DFT results

Calculations on the band of the Hf-O stretch of OH bonded to Hf (one mode per cell) at the reacting site after the step Hf-O-H* + ZnEt2 → Hf-O-ZnEt* + C2H6 (earlier: HfCl4 binds at O-H and loses Cl as HCl, then H2O replaces the grafted group's Cl with OH, releasing HCl (three times)) on hydroxylated α-cristobalite SiO2(101) (single silanols, 4.9 OH/nm²) (slab model with a cell area of 1.6 nm²) with PBEsol (remark: not checked against measurements; another conformer than in r2SCAN+rVV10; the product may have lower forms; less sure, as it couples to atoms that were held) yield an out-of-plane IR intensity per cell of 3.7 km/mol. With PBEsol, we obtain for the band of the symmetric As-H stretch of AsH2 bonded to Ge (mixed with the Si-H stretch of SiH bonded to three Si; one mode per cell) at the reacting site after the step AsH3(g) → AsH2* + H* (at two bonded surface atoms (bare Ge and bare Ge)) on otherwise H-covered Si(110) (1.3 nm² cell) (remark: not checked against measurements; the product may have lower forms; rough, from few k-points) an infrared intensity per cell, sum of the two in-plane polarizations of 130 km/mol.